First-principles data

gallium mononitride, gallium-site niobium (Nb_{Ga}), charge 0, spin 1, about C3v symmetry, nucleus: Nb with 4 N at 2.06 to 2.16 Å, part of the defect and with the most spin by DD-PBE0 on HSE06 geometries (remark: not checked against measurements) → CQ(⁹³Nb) -12.5 MHz
monoclinic HfO2 [P21/c], Nb on Hf's site next to S on O's site, charge 0, spin 1/2, on the O site with 3 Hf at a mean 2.08 Å, about C1 symmetry, nucleus: Nb with 6 O at 2.09 to 2.23 Å and 1 S at 2.31 Å, part of the defect and with the most spin by DFT-HSE06 (remark: not checked against measurements) → CQ(⁹³Nb) 87.4 MHz, EFG asymmetry parameter η 0.87